harmonic transition-state theory on rev-vdW-DF2 predicts that the reaction Ru(C2H5)(CO)2* → Ru(CO)2* + C2H5* on Ru(10-15) (remark: this method missed its lab check on barriers) has a decadic logarithm of the forward rate coefficient in s⁻¹ at 200 °C of 11.1, a decadic logarithm of the forward rate coefficient in s⁻¹ at 300 °C of 11.6, a decadic logarithm of the forward rate coefficient in s⁻¹ at 400 °C of 12.0 and a log₁₀(k_−1/s⁻¹), reverse step, per site with θ = 1 for each reacting adsorbate, T = 300 °C of 10.0. harmonic transition-state theory on r²SCAN+rVV10//rev-vdW-DF2 gives the decomposition of surface-bound CH2CHCH(CH2)O to surface-bound CH2CHCHCH2 and oxygen adatom on Mo(110) (remark: the same calculation in rev-vdW-DF2 missed its lab check on barriers) a decadic logarithm of the forward rate coefficient in s⁻¹ at 200 °C of 12.2, a decadic logarithm of the forward rate coefficient in s⁻¹ at 300 °C of 12.3, a decadic logarithm of the forward rate coefficient in s⁻¹ at 400 °C of 12.5 and a log₁₀(k_−1/s⁻¹), reverse step, per site with θ = 1 for each reacting adsorbate, T = 300 °C of -6.0.